γ-Nb4N3 (I4/mmm), Ir substituting for Nb (5-fold site), 1 in 20
functional: DFT (PBEsol)
ΔE_sub: 3.9 eV

NbAs2 (C2/m), W substituting for Nb, 1 in 16
functional: DFT (PBEsol)
remark: doubtful
ΔE_sub: 1.3 eV